formula & space group & functional & remark & E_f [eV/atom] \\
\hline
Mo2Nb3Ni3Ru3W & P-1 & DFT (LDA) & doubtful: it includes the strain energy of another functional's geometry & -0.09 \\